Computed values

AlNi6Fe (P4/mmm, No. 123); PBE; calculated electronic band gap 0.00 eV
GaCaGeH (P3m1, No. 156), under biaxial strain of +2% in the (0001) plane; PET-OMAD-S (machine-learned potential); total energy per atom referenced to zero strain 6.049 meV atom⁻¹; mean in-plane stress (negative in compression) 2.735 GPa
PbC5 (P3m1); PBEsol; enthalpy of formation 1.36 eV per atom
ZrSe2, sheet; PBEsol; wavenumber of the lowest-lying optical phonon at the Brillouin zone centre (negative if imaginary) 110.2 cm⁻¹
AlCu2Hf (P4mm, No. 99); PET-OMat-S (machine-learned potential); volume per atom 15.1 Å^3/atom
SnAg2Li (Fm-3m, No. 225), constrained to the LiPd2Sn lattice; BLYP; incompressibility 108 GPa
ordered In0.5Ga0.5Se0.5Te0.5 (P-3m1, No. 164), under biaxial strain of +2% in the (0001) plane; r2SCAN+rVV10; total energy per atom referenced to zero strain 5.787 meV atom⁻¹; mean in-plane stress (negative in compression) 1.542 GPa
HgMoTa2 (Fm-3m, No. 225); PET-OMAD-S (machine-learned potential) (remark: without LO-TO splitting); highest Γ-point phonon frequency 178 cm⁻¹